Simulation summary

crystal, space group, case, method, remark, result
Y3Pd2Zn, P-3m1, "neutral Y vacancy (next to 4 Pd and 4 Zn), 36-atom cell", r²SCAN+SOC, -, electronic density of states near the Fermi level (within about 0.4 eV) 0.665 states/eV per atom
CoFeMnTi (110), "F4̄3m, no. 216", 4.0 Å thick, vdW-DF-C09, doubtful, calculated band gap 0.0 eV
PbFrF₃, "Pm3̄m, no. 221", "Al replacing Pb, substituted fraction x = 1/7", r²SCAN, -, a-axis length 4.756 Å; average distance from the dopant site to its 6 nearest neighbors 1.830 Å; volume change per atom -5.968 %
ZrHfS₂Se₂, "C2/m, no. 12", "2D sheet, 3-layer", r²SCAN+D3(BJ), -, mean NN distance 2.584 Å; vertical distance between the top and bottom atoms 15.34 Å; mean interlayer spacing ⟨d⟩ 6.080 Å
YPt9Ga2, P4/mmm, "neutral Pt vacancy (site 4 of 4), 24-atom cell", PBEsol, -, electronic density of states near the Fermi level (within about 0.4 eV) 0.565 states/eV per atom
NpFe2Si2, I4/mmm, -, r²SCAN, doubtful: it relaxed to a cell whose proportions differ from the given one's by over 8%, electronic density of states near the Fermi level (within about 0.2 eV) 0.467 states/eV per atom; DOS spin polarization near EF 33.04 %; largest single-site spin moment (m_max) 3.529 Bohr magnetons
CoGe (100), "Pnma, no. 62", 8.0 Å thick, PBEsol, -, surface formation energy 2.6 J m-2
Bi₂ZnF₈ (010), "C2/m, no. 12", 11.0 Å thick, r²SCAN, -, valence band maximum below the vacuum level 7.8 eV
Ti₂In₂O₇ (110), "C2/m, no. 12", 5.2 Å thick, PBEsol, -, surface formation energy 1.0 J m-2
CrRh6Ga, P4/mmm, "neutral Ga-on-Cr antisite, 32-atom cell", PBEsol, -, electronic density of states near the Fermi level (within about 0.4 eV) 0.957 states/eV per atom; DOS spin polarization near EF 3.17 %; net spin magnetisation per cell 0.661 Bohr magnetons; largest single-site spin moment (m_max) 0.659 Bohr magnetons
BiGaPt₂Zr₂ (110), "I4̄2d, no. 122", 8.9 Å thick, r²SCAN+rVV10, -, work function φ 4.0 eV
AlZnCa₄, "P4/mmm, no. 123", -, PBEsol, -, formation energy per atom -0.2 eV/atom
MnFe3Ni2, P4mm, -, PBEsol, -, electronic density of states near the Fermi level (within about 0.2 eV) 1.190 states/eV per atom; DOS spin polarization near EF -45.91 %; largest single-site spin moment (m_max) 3.047 Bohr magnetons
Tl₂O, "R3̄m, no. 166", "neutral missing Tl atom (site 2 of 2), calculated in a cell of 24 atoms", HSE06, -, calculated widest DOS gap near the Fermi level EF 0.283 eV; calculated energy gap between occupied and unoccupied states 0.268 eV; net spin magnetisation per cell 1 Bohr magnetons; largest single-site spin moment (m_max) 0.195 Bohr magnetons
AlFe₁₄Si, "P4/mmm, no. 123", "Cr replacing Fe (site 3 of 5), substituted fraction x = 1/28", SevenNet-0 (machine-learned potential), -, substitution energy E_sub -0.1 eV
Pt₂Ca, "P6₃/mmc, no. 194", -, HSE06, -, electronic density of states near the Fermi level (within about 0.4 eV) 0.374 states/eV per atom